First-principles data

Q: What does binary-encounter-Bethe (BEB) theory on G0W0 levels//ωB97X-D3(BJ) give for gaseous BFBr (name: bromofluoroboron) (remark: this method missed its lab check)?
A: The peak electron-impact TICS is 6.82 Å².

Task: estimate the rev-vdW-DF2 result for the conversion of adsorbed (CH3)3CNH2 to adsorbed CH3C(CH2)(CH3)NH2 plus adsorbed hydrogen on Rh(111) covered beforehand by 1.3 hfac per nm² (1.57 nm² cell, hfac: hexafluoroacetylacetonate) (remark: this method missed its lab check on clean surfaces' barriers; the clean surface's cell may differ in width).
Answer: TS energy shift, covered minus clean surface, gas-referenced -0.40 eV

Task: estimate the optB88-vdW//rev-vdW-DF2 result for the reaction MoCl4* + Si* → MoCl3* + SiCl* on Si-terminated Mo3Si(110) precovered with 8.9 Si per nm² (1.35 nm² cell) (remark: the same calculation in rev-vdW-DF2 missed its lab check on clean surfaces' barriers).
Answer: Ea relative to separately adsorbed reactants 0.54 eV and TS energy shift, covered minus clean surface, gas-referenced 1.35 eV

Q: What does PBEsol on r²SCAN geometries give for vacancy-mediated migration of Bi in niobium carbide in Fm-3m, cubic (replacing niobium, with a niobium-site vacancy as its partner) (remark: not checked against measurements; the ideal crystal is unstable in this method; an upper bound; activation energies built on it missed their lab check)?
A: The migration barrier in all three dimensions is 4.02 eV.

Q: What does rev-vdW-DF2 give for CH2CCHCCH adsorbed on Al/Ir-terminated IrAl(110) precovered with 11.7 Al per nm² (1.02 nm² cell) (remark: this method missed its lab check on clean surfaces; the surface itself rearranges; an adsorbed state may be short-lived)?
A: The ΔE_ads (negative for stable adsorption) is -3.85 eV and the change in adsorption energy relative to the clean surface (positive = weaker binding) is -0.21 eV.

Task: estimate the r²SCAN+rVV10//rev-vdW-DF2 result for the reaction CoCl2* + Si* → CoCl* + SiCl* on Co/Si-terminated CoSi2(110) (remark: the same calculation in rev-vdW-DF2 missed its lab check; the saddle is only one stage's, and another may be higher; DFT didn't follow the whole path).
Answer: Ea relative to separately adsorbed reactants 0.61 eV

Q: What does optB88-vdW//rev-vdW-DF2 give for the reaction MoCl4* → MoCl3* + Cl* on Mo(110) precovered with 7.1 NH per nm² (1.12 nm² cell) (remark: the same calculation in rev-vdW-DF2 missed its lab check on clean surfaces' barriers; the layer has a lower arrangement that the search missed; the layer rearranges into a higher form than its reference, and a lower one may exist; the search may have missed a lower arrangement of the layer)?
A: The TS energy shift, covered minus clean surface, gas-referenced is 1.01 eV.

Task: estimate the LAK on r²SCAN geometries result for Hf-doped MgZnO2 (Pmc2₁) with 3.12% of the Mg sites replaced by Hf (6.6×10²⁰ cm⁻³) (ordered alloy, neutral dopants in a periodic supercell, undoped r2SCAN lattice parameters, without SOC) (remark: not checked against measurements).
Answer: EV(doped) − EV(undoped) with the host cores aligned -0.010 eV, unfolded spectral weight of the valence band maximum 90 %, fraction of the valence band edge state on hafnium 0.0 %, change in CBM energy due to doping, with the host atom cores as reference -0.081 eV, spectral weight retained by the conduction band edge 99 % and atom-projected weight of Hf at the conduction band edge EC 1.4 %

Q: What does DFT-r2SCAN give for Ag substituting for Ti in rutile (titanium dioxide) (charge state -3) (remark: such values missed their lab check)?
A: The O 1s core-electron binding energy shift ΔCEBE referenced to defect-free bulk (initial-state model, mean of 2 atoms at a distance of 2.1 Å from the defect centre) is 0.14 eV, the O 1s core-electron binding energy shift ΔCEBE referenced to defect-free bulk (initial-state model, mean of 4 atoms at a distance of 2.3 Å from the defect centre) is -0.17 eV and the O 1s core-electron binding energy shift ΔCEBE referenced to defect-free bulk (initial-state model, mean of 4 atoms at a distance of 3.5 Å from the defect centre) is 0.07 eV.

Q: What does r²SCAN + T-matrix and Boltzmann transport give for interstitial Co in zinc-blende BP in F-43m (charge +1, 2 unpaired electrons, no free-carrier scattering) (remark: this method missed its lab check on dopants that give free carriers; leaves out scattering by the defect's spin or reorientation)?
A: The lattice thermal conductivity κL (300 K, 1e17 defects/cm³) is 469 W/(m·K), the lattice thermal conductivity κL (300 K, 1e18 defects/cm³) is 445 W/(m·K), the lattice thermal conductivity κl (300 K, 1e19 defects/cm³) is 345 W/(m·K), the lattice contribution to the thermal conductivity at 300 K with 1 × 10²⁰ defects per cm³ is 178 W/(m·K) and the phonon thermal conductivity at 300 K and a defect density of 1 × 10²¹ cm⁻³ is 61.2 W/(m·K).

Q: What does DFT (LDA) give for monoclinic (P21/c) ZrO2 with Nd on 6.25% of the cation sites and compensating vacancies on 1.56% of the O sites (clamped to the polar phase's (111) plane at +2% biaxial strain, in its own lowest orientation, one quasi-random Zr30Nd2O63 cell) (remark: not checked against measurements)?
A: The shortest lattice parameter of the pseudocubic cell is 4.957 Å, the middle pseudocubic lattice parameter is 5.098 Å and the maximum pseudocubic lattice parameter is 5.316 Å.

Task: estimate the r²SCAN+rVV10 result for initially bare GaAs(110), after adsorbing 0.7 HBr per nm² (1.35 nm² cell) (remark: from a provisional projection).
Answer: mean ICOHP of the intact As–Ga back bonds before modification, for surface As bonded to 1 H of the added atoms -5.25 eV and mean ICOHP of the intact As–Ga back bonds after modification, for surface As bonded to 1 added H -4.80 eV